First-principles data

The Si–Fe complex (Si_Ga–Fe_Ga) in beta-Ga2O3 (charge +1, spin 5/2, on the Ga site with 4 O at a mean 1.84 Å and the Ga site with 6 O at a mean 2.00 Å, about Cs symmetry, nucleus: Ga with 4 O at 1.83 to 1.86 Å, 3.28 Å from the atom with the most spin, mean of 2 alike) was studied in PBEsol on HSE06 geometries, where its ⁶⁹Ga quadrupolar coupling constant CQ equals 13.1 MHz and its Voronoi atomic spin population ρ equals 0.009 electrons.

Within binary-encounter-Bethe (BEB) theory on G0W0 levels//ωB97X-D3(BJ), gaseous BMe(OH2) (name: aqua(methyl)boron) (remark: not checked against measurements) is found to have an electron-impact TICS at 70 eV of 7.92 Å², an electron-impact TICS at 100 eV of 7.73 Å², an electron-impact TICS at 200 eV of 6.18 Å², an electron-impact TICS at 500 eV of 3.65 Å² and an electron-impact TICS at 1000 eV of 2.22 Å².

Within HSE06 on r2SCAN geometries, an In atom (bonded to 5 O; 2.95 Å from the defect) at an O vacancy with one H 2.3 Å away (charge -1; as H on metal; the missing O was bonded to 1 In and 3 Zn; the metals nearest to the vacant site are In at 1.9 Å, Zn at 2.0 Å, Zn at 2.2 Å, Zn at 2.2 Å and In at 3.0 Å) in amorphous In-Zn-O with In:Zn = 1:1 (remark: such values missed their lab check, which had only other elements; a learned potential made the glass; it may ionize in a larger cell; metals trap two of the electrons, and in HSE06 such forms are almost never as stable as charge +1) is found to have a ¹¹⁵In C_Q of 287 MHz.

The recoil ejection of GeH from the surface of Ge(100)-(2×1) with 0.5 ML OH and 0.5 ML H, one of each on every dimer, OH on the same side of every dimer in the row (single trajectory, recoil energy 8.223 eV, whole GeH group kicked along the outward surface normal, 3 Ge–Ge bonds to the surface, group's Ge atom 2.12 Å below the topmost atom, 1.28 nm² cell, 0 K) was studied in r2SCAN molecular dynamics, where its attractive force drawing GeH back to the surface after 124.71 fs equals 0.86 eV/Å, its attractive force drawing GeH back to the surface after 154.81 fs equals 0.13 eV/Å and its attractive force drawing GeH back to the surface after 187.88 fs equals 0.32 eV/Å.

Within r2SCAN on r2SCAN+rVV10 geometries, a C atom (bonded to H and 2 C; one of 4 alike) of intact adsorbed HfCp(NMe2)3 on bare CoSi2(111), ending in a Si-Co-Si trilayer (coverage 0.91 per nm²) (remark: partly dissociated, with a bond stretched by over 18%) is found to have a Bader effective charge of carbon in the ground state of -0.04 e and a difference between the highest and lowest initial-state C 1s shifts of like atoms of 0.19 eV.

the reaction Mo((CH3)3CN)2Cl2* → Mo(CH3C(CH2)(CH3)N)((CH3)3CN)Cl2* + H* on Mo(110) precovered with 6.8 Cl per nm² (cell cross-section 1.75 nm^2) was studied in RPBE//rev-vdW-DF2 (remark: a ligand has nearly left the adsorbed molecule; the reactant is unbound in this method, so this means little), where its activation energy from the adsorbed reactant equals 1.72 eV.

Within HSE06, interstitial Zn (Zn_i) in zincblende Si0.5Ge0.5 (F-43m) (an ordered alloy, charge +1, spin 1/2, about Td symmetry, nucleus: Si with 4 Ge at 2.40 Å, 7.22 Å from the atom with the most spin, mean of 4 alike) (remark: the isotropic part lacks core polarization) is found to have a ²⁹Si A-tensor principal component of least magnitude of -4.84 MHz, a ²⁹Si A-tensor principal component of second-largest magnitude of -4.85 MHz and a ²⁹Si HF tensor principal value Aii (largest in magnitude) of -4.85 MHz.

Si_Al with added H near the a-Al2O3/a-InGaZnO4 interface (a-Al2O3 side of interface 1, d = 0.9 Å) was studied in r2SCAN (remark: one site in one model; the passivant doesn't stay bonded at the defect; not checked against measurements), where its reaction energy for defect passivation using H2 molecules as source or sink of atoms, Fermi level at the middle of the amorphous InGaZnO4 band gap (exothermic negative) equals -1.60 eV.

an O vacancy with added N near the interface of monoclinic HfO2(001) on amorphous SiO2 (0.5 Å into the monoclinic HfO2 from interface 2) was studied in HSE06 (remark: one site in one model; this method missed its lab check), where its isotropic hyperfine coupling constant A_iso of the 14N nucleus with the most spin density, charge state +2 equals 23.2 MHz.

A surface Si atom (bonded to 4 Si; 1.9 Å below the adsorbate-free surface's top heavy atom; one of 2 alike) beside reacted InMe3 (split into CH3In (on Si) and 2 × CH3 (on Si)) on bare silicon (111) in the adatom and rest-atom (2×2) reconstruction (coverage = 0.65/nm2) was studied in HSE06 ΔSCF on r2SCAN+rVV10 geometries (remark: its lab check passed, but had no case like this; the real surface's full reconstruction is left out; other products may be lower), where its Si 2p3/2 core ionization energy (relative to the vacuum level of the surface with no adsorbate, calibrated using one experimental peak) equals 103.87 eV and its Si 2p3/2 chemical shift referenced to the substrate's own Si 2p3/2 line equals -0.23 eV.

Within LAK on r2SCAN geometries, a Ga atom (bonded to 5 O at 1.85 to 2.02 Å) in amorphous oxide with a metal composition of In:Ga:Zn = 2:3:1 (sample 3, generated by quenching, no defect introduced) (remark: such values missed their lab check; a learned potential made the glass) is found to have a gallium-71 quadrupolar coupling C_Q of -11.9 MHz.

Within r2SCAN+rVV10, the 8-formula-unit CaTiO3 perovskite supercell with 1 Zn substituted for Ti and 2 La for Ca (energetically preferred among sampled configurations, mechanically free, P1 structure) (remark: not checked against measurements) is found to have a mean bond distance around Ca of 2.481 Å, a minimum first-shell bond length R_min of Ca of 2.310 Å, an effective co-ordination number of calcium of 7.5, a largest calcium shift from the ideal position of 0.32 Å, a mean bond distance around La of 2.532 Å and a minimum first-shell bond length R_min of La of 2.317 Å.

Within HSE06, the Mg–Mg complex (Mg_Si–Mg_Si) in 4H-SiC (4H polytype, charge +1, spin 5/2, on the hexagonal site of Si and the quasi-cubic site of Si, about Cs symmetry, nucleus: C with 2 Si at 1.81 to 1.82 Å and 2 Mg at 2.06 to 2.08 Å, with the most spin) is found to have an isotropic HFCC for ¹³C of 8.07 MHz, a ¹³C anisotropic hyperfine parameter b (A∥ = a + 2b) of 10.0 MHz, a Voronoi atomic spin population ρ of 0.660 electrons, a site-projected net spin of s character (PAW sphere) of 0.018 electrons and a l = 1 component of the spin population in the atom's PAW sphere of 0.356 electrons.

Within rev-vdW-DF2, the reaction IrCp(CO)2* → IrCp(CO)* + CO* on Ir(211) precovered with 7.7 NH per nm² (cell cross-section 1.82 nm^2) is found to have a transition-state Ir–C bond length for the bond being broken of 2.45 Å, an abs(ν_imag) at the TS, rigid slab of 189 cm-1, a net Bader charge on the adsorbate in the activated complex of -0.52 e and a ΔZPE‡ (forward) of -0.04 eV.

The N–N complex (N_O–N_O) in anatase TiO2 (charge state -1, total spin 1/2, approximate point group C1) was studied in PBEsol on HSE06 geometries (remark: this charge is never the stable one), where its net spin magnetization summed over all N sites equals 0.77 electrons, its net spin magnetization summed over all O sites equals 0.22 electrons and its net spin magnetization summed over all Ti sites equals 0.01 electrons.

Within r2SCAN+rVV10, a short-circuited TiN(111)/Hf0.5Zr0.5O2(001)/TiN(111) capacitor with a polar Pca2_1 film and Ti-terminated electrodes (8 cation planes thick, ordered alloy, rock-salt TiN strained to fit the film, single domain, polarization counted from cubic fluorite, with Sn in place of all the outermost cations at its top interface) (remark: not checked against measurements; an interface reacted; such voltages were far off in lab checks, mostly with the wrong sign) is found to have a built-in potential Vbi (n-type Schottky barrier at the top electrode minus that at the bottom, at D = 0) of 1.61 V.

P4̅m2 InAlP2 with Ge at 3.4×10²⁰ cm⁻³ on 1.56% of P sites (ordered alloy, periodically repeated neutral dopants, lattice constants fixed at the undoped r2SCAN values, no SOC) was studied in r2SCAN (remark: not checked against measurements), where its net magnetic moment per dopant equals 0.99 μB, its local magnetic moment of Ge equals 0.19 μB and its mag. moment on the atoms bonded to Ge equals 0.11 μB.

A Zn atom (bonded to 4 O; 3.21 Å from the defect) at an O vacancy holding two H (charge 0; as two H on metals; the missing O was bonded to 2 In and 2 Zn; nearest metals Zn at 1.8 Å, In at 2.2 Å, In at 2.4 Å, Zn at 2.6 Å and Ga at 3.3 Å) in amorphous oxide with a metal composition of In:Ga:Zn = 1:1:2 was studied in LAK on r2SCAN geometries (remark: such values missed their lab check; a learned potential made the glass), where its nuclear quadrupole coupling constant C_Q of ⁶⁷Zn equals -24.0 MHz.

Within HSE06+D3(BJ), interstitial O near the interface of amorphous HfO2 on monolayer MoS2 (0.0 Å into the monolayer MoS2 from interface 2, bonded to 1 Hf + 1 S at charge 0, bonded to 1 Hf + 1 S at charge -2) (remark: one site in one model) is found to have a total spin moment in charge state -2 of 0.00 μB, a shortest bond distance from the O atom, to a neighbouring S, charge state -2 of 1.637 Å and an IAO charge of the O atom, charge state -2 of -0.80 e.

The Cu–Zr complex (Cu_i–Zr_Hf) in monoclinic HfO2 (charge +2, spin 1/2, about C1 symmetry, nucleus: Cu with 4 O at 1.90 to 1.91 Å and 2 Hf at 2.55 Å, part of the defect and with the most spin) was studied in PBEsol on HSE06 geometries (remark: transition-metal guests' couplings missed their lab check; much of the isotropic part may be the PAW potential's error; the orbital term is left out, and may be large), where its isotropic hyperfine coupling constant a_iso for ⁶³Cu equals -239 MHz.

Within rev-vdW-DF2, an ordered monolayer of the carboxylic acid C13H10O2 (R-COOH → RCOO* + ½ H2, R = biphenyl-4-yl) on clean silver (111) surface (Γ = 4.63 molecules nm⁻², 2/cell) (remark: not checked against measurements) is found to have an energy of reaction per attached molecule starting from the unfunctionalised substrate and the gas (negative if downhill) of -1.01 eV, a grafting energy per unit area from the vapour onto the ungrafted surface (negative = favourable) of -4.7 eV/nm² and a work function of the bare surface of 4.76 eV.

The reaction GaCl3(g) → GaCl2* + Cl* (dissociative adsorption) at the two atoms of one dimer (bare As and bare As) on clean AlAs(001)-c(4×4)β (the dimer is the middle one of its block, 1.28 nm² cell) was studied in r2SCAN+rVV10 (remark: this method missed its lab check on barriers), where its reaction barrier with respect to the adsorbed initial state equals 1.63 eV, its ΔETS (vs. separated reactants) equals 0.67 eV and its ΔE‡_rev equals 1.35 eV.

Within transition-state theory with Eckart tunneling on PBE0-D3(BJ)//ωB97X-D3(BJ), the metathesis reaction RuOF4 + Al(CH3)2Cl → RuOClF3 + Al(CH3)2F in the gas phase (remark: not checked against measurements; overstated, as the saddle lies below the reactants) is found to have a log10 k_HPL at 100 °C (k in cm³/molecule/s) of -10.1, a log10 k_HPL at 200 °C (k in cm³/molecule/s) of -10.9, a log10 k_HPL at 300 °C (k in cm³/molecule/s) of -11.6 and a log10 k_HPL at 400 °C (k in cm³/molecule/s) of -12.0.

tetragonal (P42/nmc) Hf0.5Zr0.5O2 with Er on 6.25% of the cation sites and compensating vacancies on 1.56% of the O sites (clamped to the polar phase's (111) plane at 0% biaxial strain, in its own lowest orientation, one quasi-random Hf15Zr15Er2O63 cell) was studied in HSE06 on r2SCAN+rVV10 geometries (remark: not checked against measurements; 4f levels left out), where its energy of the highest filled state with respect to the polar Pca2_1 film's, with the anions as the alignment reference equals -0.11 eV and its conduction band minimum relative to that of the polar Pca21 film (aligned at the anions) equals 0.79 eV.

Within rev-vdW-DF2, a bilayer of ZrSSe (Se-Zr-S from the bottom) on ZrSe2 in AbC CbA stacking (sites lettered from the bottom, anions in capitals, strained to a common lattice) (remark: not checked against measurements) is found to have an electrostatic potential of the top vacuum region relative to the bottom one of 72.5 mV.

the prereaction complex for the ligand exchange W(CH3)3Cl3(g) + Al(CH3)3(g) → W(CH3)4Cl2(g) + Al(CH3)2Cl(g) (total electron spin 0) was studied in r2SCAN-D4//ωB97X-D3(BJ) (remark: not checked against measurements), where its enthalpy minus the summed enthalpies of the isolated reactants, all at 298 K equals -36.5 kJ mol⁻¹.

the reaction Ti(N(CH3)2)2Cl2* → Ti(CH3NCH2)(N(CH3)2)Cl2* + H* on Al-terminated γ-TiAl(110) precovered with 6.6 H per nm² (1.37 nm² cell) was studied in rev-vdW-DF2 (remark: this method missed its lab check on clean surfaces' barriers; the layer has a lower arrangement that the search missed; counts from the reactant's rearranged layer; the top may be too high, as its layer is in a higher form than the reactant's), where its apparent activation energy relative to the gas-phase reactant equals -0.88 eV and its change in apparent activation energy relative to the clean surface, both measured from the gas phase equals 0.09 eV.

an additional Cl atom in a-W2N (in one cell, at the highest saddle of the easiest endless path, with nearby atoms W 2.38, W 2.39, W 2.46, N 2.54, N 2.58, N 2.63, W 2.84, W 2.89, W 2.97 Å away, without zero-point energy) was studied in PBEsol on rescaled r2SCAN geometries (remark: not checked against measurements; the glass itself settled at a site, which makes this unsure; a cell of the glass isn't fully settled; the settled glass's own saddles weren't calculated, which makes the barrier unsure; a most stable site has a host atom moved to another place, and a lower one may have been missed; an unconverged hop may be higher; for H in metallic glasses such barriers are mostly above the measured ones; a learned potential made the glass), where its Ea,diff equals 3.85 eV.

Within r2SCAN ΔSCF on HSE06 geometries, an O atom (bonded to 2 Si at 1.62 Å with an angle of 128°; 3.6 Å from the defect's centre; 2.8 Å into the amorphous SiO2 from the interface) at a Si dangling bond (backed by three Si, a model of the Pb1 centre) with Al in place of the Si (charge 0; 0.8 Å into the Si from the interface) in a stack of SiO2 on Si(001) (remark: atoms' shifts narrowly missed their lab check; one small model of the interface) is found to have an O 1s core-level shift relative to the same atom in the defect-free structure of 0.07 eV.

the conversion of adsorbed Pt(acac)2 and adsorbed O to adsorbed Pt(CH3C(O)CHC(CH2)O)(acac) and adsorbed OH on Pt(111) (acac: acetylacetonate) was studied in rev-vdW-DF2 (remark: this method missed its lab check; the barrier may be too low, as DFT didn't follow the whole path), where its activation energy relative to the separately adsorbed reactants equals 0.86 eV.

Within optB86b-vdW on r2SCAN geometries, Zn diffusion by exchange with a vacancy in Ti3SiC2 (P63/mmc) (on the Si sublattice, in a pair with one Si vacancy) (remark: not checked against measurements; activation energies built on it missed their lab check) is found to have a migration barrier within the (001) plane of 0.80 eV and an E_saddle,max (solute hops) − E_min (solute–vacancy pair) of 0.79 eV.

the reaction Cu(P(CH3)3)(Cp)* → Cu(P(CH3)3)* + (Cp)* on Al-terminated θ-CuAl2(001) precovered with 6.0 C2H5 per nm² (1.83 nm² cell) was studied in rev-vdW-DF2 (remark: this method missed its lab check on clean surfaces' barriers; the surface itself rearranges; it may split as it lands; the saddle has no imaginary mode on a rigid slab; the layer rearranges into a higher form than its reference, and a lower one may exist; the search may have missed a lower arrangement of the layer; getting through the layer probably has a higher barrier), where its activation energy from the adsorbed reactant equals 2.10 eV.